Compound; Method; VBO (film relative to the substrate) [eV]; CBO (film relative to the substrate) [eV]
Fd-3m Ge(110) with a Pnma Sb2S3(100) overlayer; r2SCAN+rVV10 with HSE06 band edges; -1.53; -0.41